Crystal  Symmetry  System  Functional  Remark  Kink formation energy [meV]  Mean distance between thermal kinks (estimated at 25 °C for independent kinks) [nm]  Mean distance between thermal kinks (estimated at 200 °C for independent kinks) [nm]  Mean distance between thermal kinks (estimated at 400 °C for independent kinks) [nm]
Ni  Fm-3m  kink in the close-packed type-B ledge, whose riser is a triangular microfacet, on the (111) surface, calculated on vicinal (13 15 7) with 7.1 Å wide terraces and a kink–kink distance of 8.6 Å, no reconstruction  RPBE on rescaled PBEsol geometries  the same calculation in r2SCAN+rVV10 missed its lab check  190  200  13  3.5
Al  Fm-3m  kink in a ledge lying along [011] on the (100) surface plane, calculated on vicinal (29 -5 3) with 10.3 Å wide terraces and a kink–kink distance of 11.4 Å, no reconstruction  r2SCAN+rVV10 on rescaled PBEsol geometries  this method missed its lab check; not converged with the slab's thickness or the k-mesh  146  42  5.4  2.1